Compound; Symmetry; Case; Method; Remark; Top optical phonon [cm⁻¹]
cubic Ni4N; Pm-3m, No. 221; (001) plane strained biaxially by -2.4%; GGA-PBEsol; without LO-TO splitting; 674
cubic Sc2CdGa; Fm-3m, No. 225; fixed Sc2ZnGa cell; LDA; without LO-TO splitting; 264
stannite Cu2ZnSiTe4; I-42m; +2.4% biaxial strain in the (100) plane, other dimensions held; PET-OMat-S+D3(BJ) (machine-learned potential); without LO-TO splitting; 335
beta-WB; Cmcm, No. 63; -; GGA-PBEsol; without LO-TO splitting; 672
rhombohedral SrThBr6; R-3, No. 148; (0001) plane strained biaxially by +1%; GGA-PBEsol; without LO-TO splitting; 186
rhombohedral MgAl2TiO6; R3, No. 146; under uniaxial strain of -2.4% in the [0001] direction; rigid-ion Morse (force field); without LO-TO splitting; 872
CdBeZn2S4; P3m1; on the lattice of MgBeZn2S4; GGA-PBEsol; without LO-TO splitting; 600
orthorhombic Sr3Zn4; Immm, No. 71; -; r²SCAN; without LO-TO splitting; 156